Simulation summary

## GeO$_{2}$ grown in a hydrogen ambient (10^−4 bar, 700 °C, anion share 0.3) with Al at a doping level of 10^20 cm⁻³
VASP (PBEsol) results
remark: hydrogen from H2 or its compound with the anion, whichever gives it the lower chemical potential
Fermi energy ε$_{F}$ at a temperature of 300 K: 0.0815 eV
log₁₀ of the charge carried by compensating defects in e per cm³: 19.63
solute supersaturation Δμ: 0.433 eV